Si, neutral vacancy, 54-atom cell | PBE0 | M_tot per cell: 2 Bohr magnetons | largest on-site spin moment: 0.159 Bohr magnetons
C2 N1 Nb1 Zr2 in P-3m1 | GGA-PBEsol (remark: without LO-TO splitting) | highest Γ-point phonon frequency: 614 1/cm
BiSbSeTe2 in C2/m, sheet, 1 layer | PBE+D3(BJ) | energy of cleavage: 0.44 J m⁻²
Ca1 Pt5 in P6/mmm, zirconium-for-calcium substitution, 1 in 6 | PET-OMat-S (machine-learned potential) | ΔE_sub: 0.36 eV
Mg3Sn in P63/mmc | GGA-PBEsol | compression modulus: 44 GPa
Ni1 Ta6 Zn1 in Pm-3 | GGA-PBEsol (remark: doubtful) | D(E) averaged from about 0.4 eV below to about 0.4 eV above EF: 1.062 states/eV per atom
Rh in Fm-3m, (111) surface, 10.9 Å film | rev-vdW-DF2 | computed VBM–CBM gap: 0.00 eV [observed: bulk Rh (Fm-3m): band gap 0 eV (a metal, no gap)]
(0001) Ga2 Li3 surface in R-3m, 18.4 Å film | MS2 | D(E) averaged from about 0.2 eV below to about 0.2 eV above EF: 0.357 states/eV per atom
(001) S surface in Cmmm, 10.3 Å film | r²SCAN | D(E) averaged from about 0.2 eV below to about 0.2 eV above EF: 0.490 states/eV per atom
(11-20) Al1 Ga1 P1 Sb1 surface in R3m, 4.1 Å film | GGA-PBEsol | ionization potential: 4.90 eV
HfRh3 in Pm-3m, (111) surface, 6.8 Å film | r²SCAN | D(E) averaged from about 0.2 eV below to about 0.2 eV above EF: 1.043 states/eV per atom
(11-20) hexagonal CsMgCl3 surface, 11.2 Å film | PET-MAD-S 1.6 (machine-learned potential) | specific surface energy: 0.21 J m⁻²
Hf1 O4 Zr1 in Pc | TPSS (remark: doubtful: it includes the strain energy of another functional's geometry) | excess enthalpy over a mechanical mixture of P21/c HfO2 and P21/c ZrO2: 0.951 meV per atom
(010) Ca1 Sn1 surface in Cmcm, 17.2 Å film | GGA-PBEsol | specific surface energy: 0.46 J m⁻²
(100) Ge2 Ni1 Pt1 surface in Pmn21, 5.5 Å film | GGA-PBE | specific surface energy: 1.21 J m⁻²
(110) β-Sn surface, 8.2 Å film | GGA-PBEsol | specific surface energy: 0.66 J m⁻² [observed: Sn (I41/amd): mean surface energy 0.685 J/m² (in Sn vapour, wire stretching)]
Bi1 O6 Ru2 Ti1 in R3 | PW91 | magnetic moment: 0.10 μB per atom
Cd1 Mo1 O6 Te1 in P-421m, two-dimensional (2D) nanosheet, 2 layers | GGA-PBE | electron affinity χ: 4.91 eV
bcc Fe in Im-3m, Nb substituting for Fe, 1 in 32 | r²SCAN (remark: doubtful: it includes the strain energy of another functional's geometry) | ΔE_sub: -0.06 eV
O4 W1 Zn1 in C2/c | optB86b-vdW | computed direct band gap: 3.566 eV
(11-20) Al1 O3 Y1 surface in R-3c, 5.3 Å film | LDA (remark: doubtful: it includes the strain energy of another functional's geometry) | specific surface energy: 1.67 J m⁻²
(110) chalcopyrite ZnGeP2 surface in I-42d, 5.8 Å film | HSE06@PBE | electron affinity χ: 4.97 eV [observed: ZnGeP2 (I-42d): electron affinity 3.5 eV]
Al10 Cu1 Li1 O16 in P2/m, neutral aluminum monovacancy (site 2 of 5), 28-atom cell | r²SCAN | M_tot per cell: 3 Bohr magnetons | largest on-site spin moment: 1.012 Bohr magnetons
ZrTi2Si3O12 in P1 | MACE-MPA-0 (machine-learned potential) | ΔEf: -3.06 eV per atom
Mo3 Se1 Te7 W1 in P3m1, neutral tellurium monovacancy (site 7 of 7), 36-atom cell, from the pure elements | PET-MAD-S 1.6 (machine-learned potential) (remark: doubtful: it includes the strain energy of another functional's geometry) | E_form: 2.62 eV
(10-10) wurtzite MgTe surface, 15.8 Å film | GGA-PBE | computed direct band gap: 2.626 eV [observed: bulk MgTe (β, wurtzite, P63mc): band gap 3.49 eV (direct)]
K2AuSb in Cmcm | GGA-PBEsol (remark: doubtful: it includes the strain energy of another functional's geometry) | ΔEf: -0.46 eV per atom
Al1 As1 Ga3 Sb3 in R3m, neutral antisite aluminum on the antimony sublattice (site 2 of 3), 32-atom cell | rev-vdW-DF2 | computed ε(lowest unoccupied) − ε(highest occupied): 0.000 eV
Bi1 Ga2 Sb1 Te6 in Pm, two-dimensional (2D) nanosheet, 1 layer | HSE06@PBE | computed VBM–CBM gap: 0.59 eV
Co in Fm-3m, (001) surface, 5.2 Å film | GGA-PBEsol | work function Φ: 4.85 eV [observed: Co (fcc, Fm-3m): work function 5 eV]
Cu6TeS2Se3 in P3m1 | r²SCAN | computed VBM–CBM gap: 0.00 eV
Si5GeN8 in I-4 | GGA-PBE | excess enthalpy over a mechanical mixture of I-43d Ge3N4 and I-43d Si3N4: 4.513 meV per atom